First-principles data

formula, space group, method, remark, energy of formation [eV/atom]
Rb2PtF5, P4/mmm, DFT (r2SCAN), -, -2.29
CdAl4P4Se, R3m, AM05, doubtful: it includes the strain energy of another functional's geometry, -0.51